Pt4In intermetallic (P4/mmm); r2SCAN; mean atomic volume 16.0 A^3/atom
Yb5(PO4)3(OH) (P6_3); r2SCAN; mean atomic volume 12.2 A^3/atom
ordered Hf0.25Zr0.75O2 (P-1); r2SCAN; mean atomic volume 11.7 A^3/atom
AgAlSn2S4 (P21/c); r2SCAN+rVV10; mean atomic volume 23.3 A^3/atom